First-principles data

According to PBEsol, Pd₂AuZn₃ (P4/mmm, tetragonal) has a mean atomic volume of 14 Å³/atom.